We ran LDA on Rb2K2AuICl2 (P2/m) (remark: doubtful: it includes the strain energy of another functional's geometry) and found that its formation energy referenced to the P2/m phases of Rb₄AuICl₂ and K₄AuICl₂ is 11.49 meV per atom.
We ran SOGGA on RbK₃AuICl₂ (Pm) (remark: doubtful: it includes the strain energy of another functional's geometry) and found that its formation energy referenced to the P2/m phases of Rb₄AuICl₂ and K₄AuICl₂ is 3.717 meV per atom.
When KRb₃AuICl₂ (Pm) is calculated with LDA (remark: doubtful: it includes the strain energy of another functional's geometry), the formation energy referenced to the P2/m phases of Rb₄AuICl₂ and K₄AuICl₂ is 0.860 meV per atom.